First-principles data

AgFe2Mo3O12 in No. 2 by r2SCAN+U → shear modulus 26 GPa, Young's modulus 66 GPa
Ba3NiO4 in R-3, (0001) surface by the study of adsorption in HSE06 (starting from r2SCAN's structures) → adsorption energy of H by HSE06 -1.09 eV
ordered TlSe0.5S0.5 in No. 69 by G0W0 with the Wannier-Mott model (from r2SCAN) (remark: with the binding by the Wannier-Mott model) → energy of the lowest direct exciton by G0W0 and the Bethe-Salpeter equation 1.53 eV
GaGeSe3 in No. 162 by r2SCAN+rVV10 → shear modulus 17 GPa, Young's modulus 45 GPa
C4Ta2Ti3 in No. 12, rich: C by DFT-r2SCAN → surface energy of the lowest termination of the easiest face at the C-rich limit 2.29 J/m², work function of the lowest termination of the easiest face at the C-rich limit 3.28 eV
O4SnTi in No. 113 by DFT-r2SCAN → density 5.67 g/cm³, energy above competing phases 43 meV/atom, cohesive energy 5.77 eV/atom
Ba4Cu in No. 64 by vdW-DF3-opt2 → net moment 0.00 μB/atom
ordered CuIn0.5Al0.5S2 (101) surface in No. 82 by HSE06, as a correction to r2SCAN+rVV10 → ionisation energy by HSE06 6.13 eV, electron affinity by HSE06 at the most stable face 3.87 eV